First-principles data

| Compound | Space group | System | Method | Remark | Result |
|---|---|---|---|---|---|
| ZrSiO4 | I41/amd | Na migration by the interstitial mechanism, path: the lowest for long-range travel along one line, charge +1 | PBEsol | not checked against measurements | activation energy for migration 0.15 eV; migration volume ΔV$_{m}$ = ∂E$_{m}$/∂P 0.5 Å3; biaxial strain sensitivity of the activation energy for migration, (001) plane, tension positive -23 meV/%; change in migration barrier per unit tensile strain, uniaxial stress along [100] -11 meV/% |
| TiC | Fm-3m | Mn migration by the vacancy mechanism, on C's site, paired with a vacancy of C | PBEsol on r2SCAN geometries | not checked against measurements; a lower path may be missing; activation energies built on it missed their lab check | migration barrier in all three dimensions 1.32 eV; highest saddle-point energy for solute jumps, relative to the most stable solute–vacancy pair 0.49 eV |
| AlNi | Pm$\bar{3}$m | vacancy-mediated migration of Au, substitutional on the Al site, paired with V_Al | optB86b-vdW on r2SCAN geometries | not checked against measurements; activation energies built on it missed their lab check | migration barrier in all three dimensions 2.41 eV; highest saddle-point energy for solute jumps, relative to the most stable solute–vacancy pair 2.41 eV |
| ZnO | - | In diffusing interstitially, path: the lowest for long-range travel within one plane, charge +3 | r2SCAN | depends on the cell's size; not checked against measurements | activation energy for migration 1.38 eV; migration volume ΔV$_{m}$ = ∂E$_{m}$/∂P -0.2 Å3; biaxial strain sensitivity of the activation energy for migration, (001) plane, tension positive 43 meV/%; min. dE_m/dε over orientations (uniaxial stress ∥ [100], tensile ε > 0) -9 meV/%; (∂E$_{m}$/∂ε)_max over orientations, uniaxial stress along [100], tension positive 30 meV/% |